Crystal & Symmetry & System & Theory & Remark & Result \\
\hline
MoTiHfSi$_{6}$ & P2 & neutral Mo-on-Hf antisite, 36-atom cell & vdW-DF2 & - & density of states within about 0.4 eV of the Fermi level 0.308 states/eV per atom \\
IrNi$_{3}$Y$_{2}$Ge$_{4}$ & P$\bar{4}$m2 & neutral Ge-on-Ni antisite (4-fold site), 30-atom cell & HSE06 hybrid DFT & - & density of states within about 0.4 eV of the Fermi level 0.323 states/eV per atom \\
Al$_{4}$Ag & I4/m & - & r2SCAN meta-GGA & - & density of states within about 0.4 eV of the Fermi level 0.349 states/eV per atom \\
WV$_{2}$ & Fd$\bar{3}$m & Fe replacing W, 25% Fe & HSE06 hybrid DFT & - & density of states within about 0.4 eV of the Fermi level 0.439 states/eV per atom; spin polarisation near the Fermi level 38.42 %; net spin moment of the cell 3.967 μB; largest spin moment on one atom 3.558 μB \\
Bi$_{4}$Hf$_{5}$ & I4/m & neutral vacant Hf site (13-fold site), 27-atom cell & DFT (PBEsol) & - & density of states within about 0.4 eV of the Fermi level 0.910 states/eV per atom \\
Co$_{2}$Cu$_{4}$Ba$_{4}$O$_{4}$SeS$_{3}$ & Amm2 & - & DFT (PBEsol) & - & density of states within about 0.4 eV of the Fermi level 0.459 states/eV per atom; spin polarisation near the Fermi level -51.35 %; largest spin moment on one atom 1.692 μB; energy of mixing from Ba2Cu2CoO2S2 and Ba2Cu2CoO2Se2 in the I4/mmm structure 1.798 meV/atom \\
AlIn$_{2}$Hf$_{9}$ & P4/mmm & neutral vacant In site, 24-atom cell & HSEsol & - & density of states within about 0.4 eV of the Fermi level 0.706 states/eV per atom \\
Ti3Si & Cmcm & - & DFT-LDA & - & density of states within about 0.4 eV of the Fermi level 1.062 states/eV per atom \\
Ti$_{5}$Ge$_{3}$ & P$\bar{3}$1m & Ga replacing Ge, 1 in 18 & r2SCAN+D3(BJ) & - & density of states within about 0.4 eV of the Fermi level 0.672 states/eV per atom \\
HfSnS2Te2 & P3m1 & - & r2SCAN+D3(BJ)+SOC & - & density of states within about 0.4 eV of the Fermi level 0.260 states/eV per atom \\
Ir$_{3}$Ba$_{2}$O$_{8}$ & C2/m & - & HSE06 hybrid DFT & doubtful: the average over energy may be far from the value at the Fermi level itself, and can even change the other way & density of states within about 0.4 eV of the Fermi level 0.227 states/eV per atom \\
AgMgBaGe$_{2}$ & I$\bar{4}$m2 & - & BEEF-vdW & - & density of states within about 0.4 eV of the Fermi level 0.293 states/eV per atom \\
Hf3ZrC2N2 & P4mm & neutral Hf vacancy (site 3 of 3), 32-atom cell & SCAN & - & density of states within about 0.4 eV of the Fermi level 0.163 states/eV per atom \\
Ni$_{4}$Co$_{5}$Mn & Pmmm & - & HISS & - & density of states within about 0.4 eV of the Fermi level 0.304 states/eV per atom; spin polarisation near the Fermi level -32.72 %; largest spin moment on one atom 4.218 μB \\
Sn$_{2}$Ni$_{9}$W & P4/mmm & - & DFT-LDA & - & density of states within about 0.4 eV of the Fermi level 0.782 states/eV per atom \\
theta-CuAl$_{2}$ & I4/mcm & - & DFT-LDA & - & density of states within about 0.4 eV of the Fermi level 0.338 states/eV per atom \\
AuPtCa$_{2}$N & P4/mmm & S replacing N, 1 in 8 & optB86b-vdW & - & density of states within about 0.4 eV of the Fermi level 0.420 states/eV per atom \\
Ir$_{6}$MnTi$_{5}$ & Immm & - & HISS & - & density of states within about 0.4 eV of the Fermi level 0.258 states/eV per atom; spin polarisation near the Fermi level 19.79 %; largest spin moment on one atom 4.243 μB \\
MnRh2TeO8 & P2/m & neutral O vacancy (next to 1 Mn, 1 Rh and 1 Te), 24-atom cell & r2SCAN+rVV10 & - & density of states within about 0.4 eV of the Fermi level 0.301 states/eV per atom; spin polarisation near the Fermi level 36.18 %; net spin moment of the cell 6.213 μB; largest spin moment on one atom 3.285 μB \\
Ti3IrO & I4/mcm & - & optPBE-vdW & - & density of states within about 0.4 eV of the Fermi level 0.837 states/eV per atom \\
AgPd$_{14}$Nb & P4/mmm & Fe replacing Pd (site 1 of 5), 1 in 28 & DFT-LDA & - & density of states within about 0.4 eV of the Fermi level 1.060 states/eV per atom; spin polarisation near the Fermi level -5.45 %; net spin moment of the cell 4.43 μB; largest spin moment on one atom 3.196 μB \\
V$_{3}$P & Pm$\bar{3}$n & - & mBEEF & - & density of states within about 0.4 eV of the Fermi level 0.751 states/eV per atom \\
Ti4CdCu & No. 59 & - & EV93 & - & density of states within about 0.4 eV of the Fermi level 0.811 states/eV per atom \\
GaNiRuMn & F$\bar{4}$3m & neutral Ni-on-Ga antisite, 32-atom cell & DFT (PBEsol) & doubtful: the cells may be in different spin or electronic states, so their differences needn't come from the stated change & density of states within about 0.4 eV of the Fermi level 0.846 states/eV per atom; spin polarisation near the Fermi level 49.34 %; net spin moment of the cell 29.34 μB \\